Calculated properties

Within r²SCAN+rVV10, orthorhombic UWC₂ in Pnma is found to have a net magnetic moment of 0.00 μB/atom.
Within r2SCAN, Mg5Au4Ge in P4/mmm is found to have a net magnetic moment of 0.00 μB/atom.
Within r2SCAN, tetragonal Al₂CS in I4̄2d is found to have a net magnetic moment of 0.00 μB/atom.
orthorhombic FeNiSi in Pnma was studied in r2SCAN, where its net magnetic moment equals 0.00 μB/atom.
tetragonal Sc₂CuGa₈ in P4/mmm was studied in BEEF-vdW, where its net magnetic moment equals 0.00 μB/atom.
anatase-type tantalum oxynitride was studied in r2SCAN, where its net magnetic moment equals 0.00 μB/atom.
Within r²SCANh, triclinic Mg₈Cd₈O₁₅Se in P1 is found to have a net magnetic moment of 0.00 μB/atom.
Within rev-vdW-DF2, monoclinic zirconium triselenide in P2₁/m is found to have a net magnetic moment of 0.00 μB/atom.